HSE06 run on Ba3MgGe2O8 (P-3) finished: calculated bandgap = 5.7 eV
r²SCAN+U run on rhombohedral Li2CoSn3O8 (#166) finished: calculated bandgap = 2.2 eV
r²SCAN run on orthorhombic La8AgAl2 (#71) finished: calculated bandgap = 0.0 eV
HSE06 run on trigonal AgVTeO6 (#163) finished: calculated bandgap = 1.1 eV
r²SCAN run on Sr12Pd6In (Im-3) finished: calculated bandgap = 0.0 eV
r²SCAN+rVV10 run on hexagonal Cs6PbSe4 (#186) finished: calculated bandgap = 1.9 eV
HSE06 run on monoclinic Fe3Si4 (#12) finished: calculated bandgap = 0.0 eV
HSE06 run on orthorhombic BaSrYCu4O8 (#38) finished: calculated bandgap = 0.0 eV
HSE06 run on PbMnOsO6 (P-31c) finished: calculated bandgap = 0.4 eV
HSE06 run on monoclinic Am2O2Br (#12) finished: calculated bandgap = 0.3 eV
HSE06 run on monoclinic Fr2SiS3 (#12) finished: calculated bandgap = 4.0 eV
r²SCAN run on Pd12GaBi3 (P4/mmm) finished: calculated bandgap = 0.0 eV